Crystal & Symmetry & System & Method & Remark & Result \\
\hline
CuIn$_2$ & P4/nmm & - & LDA & doubtful & electronic density of states near the Fermi level (within about 0.2 eV) 0.379 states/eV per atom \\
ordered BaS$_{0.5}$Se$_{0.5}$ & P4/mmm & - & SCAN0 & - & calculated bandgap 3.9 eV \\
LaAgCu$_4$ & F$\bar{4}$3m & - & HSE06 & - & calculated bandgap 0.0 eV \\
ordered Cd$_{0.75}$Hg$_{0.25}$S$_{0.5}$Se$_{0.5}$ & R3m & applied [0001]–[11$\bar{2}$0] shear of +3.38% & r²SCAN+D3(BJ)-ATM & - & strain energy per atom 1.244 meV/atom; stress in shear 0.439 GPa \\
ordered Hf$_{0.6}$Zr$_{0.4}$S$_{1.2}$Se$_{0.8}$ & P3m1 & - & rev-vdW-DF2 & doubtful: the gap is so narrow that the bands may be crossed or inverted & calculated bandgap 0.1 eV \\
KMgAgTe2 & I-4m2 & - & PBEsol on HSE06 bands + spin-orbit coupling & - & electron mobility averaged over all directions at 300 K 188.7 cm²/(V s); 300 K electron mobility parallel to the basal plane 190.5 cm²/(V s); mobility of electrons parallel to the c axis at T = 300 K 185.1 cm²/(V s) \\
LaRuZnB$_2$ & I$\bar{4}$m2 & - & HSE12s & without LO-TO splitting & ω$_{max}$(Γ) 527 cm⁻¹ \\
BaCaAuP & F-43m & - & HSE12s & - & calculated minimum direct energy gap 1.282 eV \\
HfCu$_4$Zn & F$\bar{4}$3m & - & PET-OMat-S (machine-learned potential) & - & softest optical mode frequency at q = 0 (negative if unstable) 91.68 cm⁻¹ \\
RbAsCl$_3$F & P1 & - & LDA & doubtful & orientationally averaged effective hole mass (harmonic average) 2.860 m0 \\
Hf$_2$TiTe$_6$ & P$\bar{3}$m1 & - & r²SCAN+D3(BJ) & - & electronic density of states near the Fermi level (within about 0.2 eV) 0.294 states/eV per atom \\
YNi & P21/m & - & HSEsol & doubtful: it relaxed to a cell whose proportions differ from the given one's by over 8% & calculated bandgap 0.0 eV \\